DFT results

rhombohedral Pd₂Ir₃Ni₂ (space group #160) / GGA-PBEsol / N(E) within ~0.2 eV of EF: 1.417 states/eV per atom
trigonal W₂ZrS₅Te (space group #156) / r²SCAN / N(E) within ~0.2 eV of EF: 0.222 states/eV per atom
orthorhombic BaMg₅Hg₂ (space group #71) / OFR2 / N(E) within ~0.2 eV of EF: 0.531 states/eV per atom
rhombohedral BaIrCu₂ (space group #166), cell parameters taken from BaNiCu₂ / GGA-PBEsol / N(E) within ~0.2 eV of EF: 0.570 states/eV per atom / average Fermi velocity: 3.845 10⁵ m/s / shear modulus (VRH average): 28.68 GPa / E_VRH: 78.42 GPa / C11: 230.9 GPa / C12: 115.6 GPa
monoclinic Ag₂Te₂Se (space group #12) / BEEF-vdW / N(E) within ~0.2 eV of EF: 0.598 states/eV per atom
VNi (space group P4/nmm) / r2SCAN-L / N(E) within ~0.2 eV of EF: 0.862 states/eV per atom / average Fermi velocity: 2.650 10⁵ m/s
rhombohedral Pt₂Sn₃ (space group #167) / MS-PBEl (remark: doubtful) / N(E) within ~0.2 eV of EF: 0.335 states/eV per atom
cubic V₃CuN (space group #221) / TASK / N(E) within ~0.2 eV of EF: 0.915 states/eV per atom
CaPd5AlGa (space group I4mm) / GGA-PBEsol / N(E) within ~0.2 eV of EF: 0.364 states/eV per atom
tetragonal Hf₃Ga₂ (space group #127), biaxially strained by +2% in the (001) plane / mBEEF / N(E) within ~0.2 eV of EF: 0.906 states/eV per atom / mean in-plane stress (negative in compression): 0.319 GPa
ZrVS2Se2 (space group P-3m1) / LDA (remark: doubtful: the average over energy may be far from the value at the Fermi level itself, and can even change the other way) / N(E) within ~0.2 eV of EF: 0.384 states/eV per atom
rhombohedral Ti₄Mo₃ (space group #166) / SCAN+rVV10 / N(E) within ~0.2 eV of EF: 1.538 states/eV per atom